Formula; Space group; Theory; Lowest ω_opt(Γ) (< 0 if imaginary) [cm^-1]
LaTe2; #14; r2SCAN; 14.07